DFT results

## Cd6S2SeTe3 (space group P3m1, No. 156)
PET-OMat-S (machine-learned potential) results
mean atomic volume: 32 A^3/atom

## Cs3RbK2Au3Cl3 (space group Cm, No. 8)
SCAN+rVV10 results
formation energy referenced to the R3m phases of CsRbAuCl and CsKAuCl: 0.798 meV per atom

## Fe2NiB2 (space group P2/m, No. 10)
DFT (PBEsol) results
magnetic moment per atom: 0.6 Bohr magnetons per atom

## Hf2RhCu3 (space group P4mm, No. 99), under 4 GPa
AM05 results
density of states within about 0.2 eV of the Fermi energy: 0.495 states/eV per atom

## ZrPdGa (space group P-6m2, No. 187)
DFT (PBEsol) results
electron-phonon resistivity at 300 K: 39 micro-ohm cm

## Nb2Mo3 (space group I4/mmm, No. 139)
SevenNet-0 (machine-learned potential) results
compression modulus: 226 GPa

## Mn2P (space group I4/mcm), +3.6% shear strain between [001] and [110]
PET-OMAD-S (machine-learned potential) results
remark: without LO-TO splitting
top zone-centre optical mode: 551 cm^-1

## HfTaSi (space group P4/nmm, No. 129)
DFT-LDA results
E_f: -0.7 eV atom⁻¹

## CaWF6 (space group P312), on the lattice of SrWF6
r2SCAN meta-GGA results
softest optical mode frequency at q = 0 (negative if unstable): 85.40 cm^-1

## Sc2IrNi (space group Cmmm, No. 65)
TM results
density of states within about 0.4 eV of the Fermi energy: 0.535 states/eV per atom

## AgPS (space group Pnma, No. 62)
r²SCAN+D3(BJ) results
remark: doubtful: it includes the strain energy of another functional's geometry
E_f: -0.2 eV atom⁻¹

## KNaAg2C4N4 (space group P2/m, No. 10), under 4 GPa
HSE06 hybrid DFT results
mean atomic volume: 17 A^3/atom

## YGa2AlN4 (space group Pmm2, No. 25)
DFT (PBEsol) results
mean atomic volume: 12 A^3/atom

## YTi2Ru3 (space group P4/mmm)
HSE06 hybrid DFT results
softest optical mode frequency at q = 0 (negative if unstable): 96.02 cm^-1

## Cs5H4F (space group R-3m, No. 166)
DFT (PBEsol) results
softest optical mode frequency at q = 0 (negative if unstable): 25.75 cm^-1
direction-averaged optical dielectric constant: 3.091
zero-frequency electronic refractive index (directional average): 1.758
ne − no: -0.004

## ReAg8 (space group I4/mmm)
DFT (PBEsol) results
compression modulus: 132 GPa